OH-terminated α-cristobalite SiO$_2$(101) bearing 4.9 single Si–OH groups per square nanometer, N atom (in C4H13N2Si; bonded to 2 C and Si; accepting an H bond from O) of the adsorbed product of the step O-H* + SiH(NMe2)3 → O-SiH(NMe2)2* + HNMe2, 0.61 nm⁻² coverage by HSE06 ΔSCF on r²SCAN+rVV10 geometries (remark: not checked against measurements; the product may have lower forms) => ΔBE(N 1s) vs. N bonded to 2 C and Si in SiH(NMe2)3(g) 0.76 eV
amorphous Si$_3$N$_4$ surface with 4.3 NH$_2$ and 4.3 NH groups per nm², N atom (bonded to 2 C and Zr, and to Si of the surface) of intact adsorbed Zr(NMe2)4, 0.86 nm⁻² coverage by r²SCAN ΔSCF on r²SCAN+rVV10 geometries (remark: not checked against measurements; one small patch, and a learned potential made the glass; the surface is metastable, as it has a lower form; partly dissociated, with a bond stretched by over 18%; a bond of the surface opens) => N 1s core-electron binding energy shift (ΔCEBE) from N attached to 2 C and one Zr in gaseous Zr(N(CH3)2)4 0.61 eV, N 1s initial-state CLS (vs. N bonded to 2 C and Zr in gas-phase TDMAZr) 1.46 eV, final-state (screening) part of the N 1s shift (relative to N bonded to 2 C and Zr in gaseous Zr(NMe2)4) -0.85 eV